Calculations on Zr/Ag(100), single adatom at a close-packed step with transition-state theory on r2SCAN+rVV10 (remark: this method missed its lab check on barriers; the adatom is metastable, as it's lower once it enters or rearranges the surface; functionals disagree on its spin) yield a Γ_edge per path for hops along the step foot at 25 °C of 1e+07 s⁻¹, a Γ_edge per path for hops along the step foot at 100 °C of 1.2e+08 s⁻¹, a Γ_edge per path for hops along the step foot at 250 °C of 2.1e+09 s⁻¹ and a Γ_edge per path for hops along the step foot at 400 °C of 9.9e+09 s⁻¹.